Computed values

r2SCAN+rVV10 run on InAlSiO4 in P63 finished: mass density = 3.74 g cm⁻³, formation energy ΔEcp relative to the most competing phases = 105 meV per atom, cohesive energy per atom = 5.88 eV/atom
r2SCAN run on LiIrPtIn4 in P4/mmm, tetragonal finished: mass density = 10.56 g cm⁻³, formation energy ΔEcp relative to the most competing phases = 0 meV per atom, cohesive energy per atom = 3.93 eV/atom, N(EF) = 0.37 per eV per atom
r2SCAN run on Li2LaSe2I in P-3m1, trigonal finished: mass density = 4.56 g cm⁻³, formation energy ΔEcp relative to the most competing phases = 28 meV per atom, cohesive energy per atom = 4.01 eV/atom
r2SCAN run on Ca2BN2 in I4/mmm, tetragonal finished: mass density = 2.87 g cm⁻³, formation energy ΔEcp relative to the most competing phases = 97 meV per atom, cohesive energy per atom = 5.12 eV/atom, N(EF) = 0.21 per eV per atom
PBE run on Mg2Zr2Se3S2 in P-3m1 finished: mass density = 4.34 g cm⁻³, formation energy ΔEcp relative to the most competing phases = 153 meV per atom, cohesive energy per atom = 4.54 eV/atom, N(EF) = 0.71 per eV per atom
r2SCAN run on YTh3C3O in Pm-3m, cubic finished: mass density = 9.67 g cm⁻³, formation energy ΔEcp relative to the most competing phases = 60 meV per atom, cohesive energy per atom = 7.06 eV/atom, N(EF) = 0.34 per eV per atom
r2SCAN+D4 run on β-MoO3 finished: mass density = 4.53 g cm⁻³ [measured: MoO3 (Pnma): density = 4.69 g/cm³ (298 K)]
r2SCAN run on BaSiN2 in P41212, tetragonal finished: mass density = 5.48 g cm⁻³, cohesive energy per atom = 5.33 eV/atom
r2SCAN+rVV10 run on TlSnF3 in P4/nmm, tetragonal finished: mass density = 6.77 g cm⁻³, formation energy ΔEcp relative to the most competing phases = 12 meV per atom, cohesive energy per atom = 3.94 eV/atom
r2SCAN+rVV10 run on NaCaSb in Pnma, orthorhombic finished: mass density = 3.57 g cm⁻³, formation energy ΔEcp relative to the most competing phases = -33 meV per atom, cohesive energy per atom = 3.01 eV/atom
PBEsol run on MgZnAl2 in Cmcm finished: mass density = 3.42 g cm⁻³, N(EF) = 0.35 per eV per atom
r2SCAN run on hexagonal Li3P in P63/mmc finished: mass density = 1.47 g cm⁻³, formation energy ΔEcp relative to the most competing phases = -114 meV per atom, cohesive energy per atom = 2.83 eV/atom [measured: density = 1.43 g/cm³ (hexagonal)]